First-principles data

GaN (gallium mononitride), N_i defect, charge 0, spin 1/2, about Cs symmetry, nucleus: N with 4 Ga at 1.92 to 1.97 Å, 3.77 Å from the atom with the most spin, mean of 2 alike / PBEsol on HSE06 geometries / a_iso(¹⁴N): 5.15 MHz / ¹⁴N anisotropic hyperfine constant b (A∥ = a + 2b): 1.64 MHz / e²Qq/h (¹⁴N): -0.60 MHz / spin density integrated over the atom's Voronoi cell: 0.030 electrons
β-Si3N4 [P63/m], Pt on Si's site, charge +1, spin 1/2, about Cs symmetry, nucleus: N with 2 Si at 1.74 Å and 1 Pt at 1.84 Å, 1.84 Å from the atom with the most spin / hybrid DFT (HSE06) / a_iso(¹⁴N): 12.0 MHz / ¹⁴N anisotropic hyperfine constant b (A∥ = a + 2b): 8.17 MHz / e²Qq/h (¹⁴N): -1.54 MHz / η_Q: 0.71 / spin density integrated over the atom's Voronoi cell: 0.097 electrons / s-projected spin magnetization within the atom's PAW sphere: 0.005 electrons